{"compound": "Na3Li2Mn6P6", "space_group": "Cmm2", "method": "DFT-PBE", "crystal density [g/cm3]": 3.31, "energy above the convex hull of competing phases [meV atom⁻¹]": 59, "energy of cohesion [eV/atom]": 3.48, "density of states at the Fermi level [per eV per atom]": 0.26}
{"compound": "Ba2La3As4", "space_group": "P63/mcm", "method": "DFT-r2SCAN", "crystal density [g/cm3]": 5.77, "energy of cohesion [eV/atom]": 4.47, "density of states at the Fermi level [per eV per atom]": 0.928}
{"compound": "AgInSe2 (silver indium selenide)", "space_group": "R-3m", "expt.": "AgInSe2 (I-42d): cohesive energy 3.122 eV per atom (mass spectrometry); AgInSe2 (chalcopyrite, I-42d): density 5.81 g/cm³ (X-ray)", "method": "r2SCAN+rVV10", "crystal density [g/cm3]": 7.13, "energy above the convex hull of competing phases [meV atom⁻¹]": 23, "energy of cohesion [eV/atom]": 3.28, "density of states at the Fermi level [per eV per atom]": 0.17}
{"compound": "Ca2Ir2Ge", "space_group": "C2/c", "system": "nonmagnetic calculation", "method": "DFT-r2SCAN", "crystal density [g/cm3]": 8.60, "energy of cohesion [eV/atom]": 5.17, "density of states at the Fermi level [per eV per atom]": 0.18}
{"compound": "SrCu2PdO4", "space_group": "P4/mmm", "method": "DFT-r2SCAN", "crystal density [g/cm3]": 5.88, "energy of cohesion [eV/atom]": 4.35, "density of states at the Fermi level [per eV per atom]": 0.189}
{"compound": "ordered Mg0.5Zn0.5Ag", "space_group": "Fm-3m", "method": "DFT-PBE", "crystal density [g/cm3]": 7.39, "energy above the convex hull of competing phases [meV atom⁻¹]": -11, "energy of cohesion [eV/atom]": 2.08, "density of states at the Fermi level [per eV per atom]": 0.27}
{"compound": "ZnF2 (zinc fluoride)", "space_group": "R-3m", "system": "nonmagnetic calculation", "expt.": "ZnF2 (P42/mnm): cohesive energy 244.8 kcal/mol; ZnF2 (tetragonal, P42/mnm): density 4.84 g/cm³", "method": "r2SCAN+rVV10", "crystal density [g/cm3]": 5.05, "energy of cohesion [eV/atom]": 3.68}
{"compound": "CsAg2BaTe4", "space_group": "I4mm", "system": "nonmagnetic calculation", "method": "r2SCAN+rVV10", "crystal density [g/cm3]": 6.26, "energy of cohesion [eV/atom]": 3.30, "density of states at the Fermi level [per eV per atom]": 0.255}
{"compound": "ordered Ga0.6Al0.4As", "space_group": "Imm2", "method": "DFT-r2SCAN", "crystal density [g/cm3]": 4.65, "energy above the convex hull of competing phases [meV atom⁻¹]": 2, "energy of cohesion [eV/atom]": 3.53}
{"compound": "Zr2SbN2", "space_group": "I4/mmm", "method": "r2SCAN+rVV10", "crystal density [g/cm3]": 6.24, "energy of cohesion [eV/atom]": 6.28, "density of states at the Fermi level [per eV per atom]": 0.12}
{"compound": "TbMg2", "space_group": "P63/mmc", "method": "DFT-PBE", "crystal density [g/cm3]": 4.40, "energy above the convex hull of competing phases [meV atom⁻¹]": 10, "density of states at the Fermi level [per eV per atom]": 1.19}
{"compound": "CrHf(BO3)2", "space_group": "P-1", "method": "DFT-PBE", "crystal density [g/cm3]": 5.44, "energy above the convex hull of competing phases [meV atom⁻¹]": 86, "energy of cohesion [eV/atom]": 6.65}
{"compound": "Ac2InSe4Br", "space_group": "Pbam", "method": "r2SCAN+rVV10", "crystal density [g/cm3]": 7.34, "energy above the convex hull of competing phases [meV atom⁻¹]": 7, "energy of cohesion [eV/atom]": 4.68}
{"compound": "CeFe4Al8", "space_group": "I4/mmm", "method": "DFT-r2SCAN", "crystal density [g/cm3]": 4.99, "energy above the convex hull of competing phases [meV atom⁻¹]": -31, "energy of cohesion [eV/atom]": 4.31, "density of states at the Fermi level [per eV per atom]": 0.53}
{"compound": "double perovskite Ca2CrWO6", "method": "DFT-r2SCAN", "crystal density [g/cm3]": 6.07, "energy above the convex hull of competing phases [meV atom⁻¹]": 30, "energy of cohesion [eV/atom]": 6.07, "density of states at the Fermi level [per eV per atom]": 0.22}
{"compound": "SrPb3Mn4O4(BO3)4", "space_group": "Pm", "method": "r2SCAN+U", "crystal density [g/cm3]": 5.99, "energy above the convex hull of competing phases [meV atom⁻¹]": 3}
{"compound": "Sr2YReO6", "space_group": "P21/c", "method": "DFT-r2SCAN", "crystal density [g/cm3]": 6.55, "energy above the convex hull of competing phases [meV atom⁻¹]": 19, "energy of cohesion [eV/atom]": 6.13}
{"compound": "orthorhombic ZnSiN2", "space_group": "Pna21", "method": "DFT-PBE", "crystal density [g/cm3]": 4.78, "energy above the convex hull of competing phases [meV atom⁻¹]": -137, "energy of cohesion [eV/atom]": 4.81}
{"compound": "full-Heusler Mn2VSi", "method": "DFT-r2SCAN", "crystal density [g/cm3]": 7.03, "energy above the convex hull of competing phases [meV atom⁻¹]": -39, "energy of cohesion [eV/atom]": 4.35, "density of states at the Fermi level [per eV per atom]": 0.44}
{"compound": "KCu2VS4", "space_group": "Ama2", "method": "DFT-r2SCAN", "crystal density [g/cm3]": 3.24, "energy above the convex hull of competing phases [meV atom⁻¹]": -9, "energy of cohesion [eV/atom]": 4.11}
{"compound": "Li2MgPtSi", "space_group": "R3m", "method": "DFT-r2SCAN", "crystal density [g/cm3]": 5.79, "energy above the convex hull of competing phases [meV atom⁻¹]": 148, "energy of cohesion [eV/atom]": 3.50, "density of states at the Fermi level [per eV per atom]": 0.24}
{"compound": "CsCrH2F2", "space_group": "R3m", "method": "r2SCAN+rVV10", "crystal density [g/cm3]": 3.31, "energy above the convex hull of competing phases [meV atom⁻¹]": 111, "energy of cohesion [eV/atom]": 3.48}
{"compound": "VI2 (vanadium diiodide)", "space_group": "P2/m", "expt.": "VI2 (P-3m1): density 5 g/cm³ (273 K), cohesive energy 3.4 eV per atom (heats of formation)", "method": "r2SCAN+rVV10", "crystal density [g/cm3]": 5.34, "energy above the convex hull of competing phases [meV atom⁻¹]": 42, "energy of cohesion [eV/atom]": 3.42}
{"compound": "Rb2MoF6", "space_group": "I4/mmm", "method": "r2SCAN+U", "crystal density [g/cm3]": 3.87, "energy above the convex hull of competing phases [meV atom⁻¹]": -29}